First-principles data

amorphous InGaZnO₄, O atom (bonded to 1 Ga and 2 Zn; to 1 In, 1 Ga and 2 Zn without the defect; 2.53 Å from the defect) at interstitial H (charge +1; as a hydroxyl; nearest metals Ga at 2.4 Å, Zn at 2.5 Å, In at 2.7 Å, Ga at 2.8 Å and In at 3.1 Å)
functional: LAK on r²SCAN geometries
remark: such values missed their lab check; a learned potential made the glass
¹⁷O C_Q: -3.18 MHz